Computed values

Within HSE06, S on Ge's site in diamond-cubic Ge (Fd-3m) (charge +1, 1 unpaired electron) (remark: from a small supercell, whose images affect the defect strongly) is found to have a distance from S to Ge (the nearest Ge) of 2.52 Å, a stretching force constant between S and Ge (the nearest Ge) of 2.0 eV/Å², a distance from S to Ge (the 2nd to 4th nearest Ge) of 2.52 Å and a stretching force constant between S and Ge (the 2nd to 4th nearest Ge) of 0.9 eV/Å².